First-principles data

Compound, Symmetry, Functional, Result, experimental value
UCaSr2O6, P2_1/c, DFT-r2SCAN, theoretical density 5.98 g/cm3; energy relative to competing phases -18 meV/atom; crystal binding energy relative to isolated atoms 6.21 eV per atom, -
Pb4Cu(SO4)2(OH)6, P-1, r2SCAN+rVV10, theoretical density 6.13 g/cm3; energy relative to competing phases -8 meV/atom; crystal binding energy relative to isolated atoms 4.19 eV per atom, "density = 5.98 g/cm³ (chenite, single crystal, measured specific gravity)"
FeBaLiSe3, C2/m, r2SCAN+rVV10, theoretical density 4.82 g/cm3; crystal binding energy relative to isolated atoms 4.12 eV per atom, -
cadmium telluride, P6_422, DFT-r2SCAN, theoretical density 6.34 g/cm3; energy relative to competing phases 97 meV/atom; crystal binding energy relative to isolated atoms 2.14 eV per atom, "CdTe (F-43m): density = 5.86 g/cm³ (300 K), cohesive energy = 2.06 eV per atom (heats of formation)"
lacunar spinel GaV4Se8, F-43m, DFT-PBE, theoretical density 5.60 g/cm3; energy relative to competing phases -32 meV/atom; crystal binding energy relative to isolated atoms 4.21 eV per atom; Fermi-level density of states 0.13 per eV per atom, -
Cs3NiO6, P-1, r2SCAN+U, theoretical density 4.07 g/cm3, -
YIrSi3, I4mm, DFT-r2SCAN, theoretical density 7.12 g/cm3; energy relative to competing phases -1 meV/atom; crystal binding energy relative to isolated atoms 5.88 eV per atom; Fermi-level density of states 0.25 per eV per atom, -
ZnSr2N2, I4/mmm, DFT-PBE, theoretical density 4.62 g/cm3; energy relative to competing phases -122 meV/atom; crystal binding energy relative to isolated atoms 3.54 eV per atom, -
silica sodalite (SiO2), Im-3m, DFT-PBE, theoretical density 1.64 g/cm3; energy relative to competing phases 10 meV/atom; crystal binding energy relative to isolated atoms 6.38 eV per atom, "SiO2 (amorphous, fused quartz fiber): density = 2.2 g/cm³; SiO2 (phase not stated): cohesive energy = 1864.9 kJ/mol (enthalpy of atomisation at 298 K)"
IrLi4O5, I4/m, DFT-PBE, theoretical density 5.25 g/cm3; energy relative to competing phases -92 meV/atom; crystal binding energy relative to isolated atoms 4.43 eV per atom, -
Nb2V4O13, Cm, DFT-r2SCAN, theoretical density 4.24 g/cm3; energy relative to competing phases 35 meV/atom; crystal binding energy relative to isolated atoms 6.30 eV per atom; Fermi-level density of states 0.13 per eV per atom, -
Be3TaN3, P-6m2, DFT-PBE, theoretical density 7.41 g/cm3; energy relative to competing phases 30 meV/atom; crystal binding energy relative to isolated atoms 6.07 eV per atom, -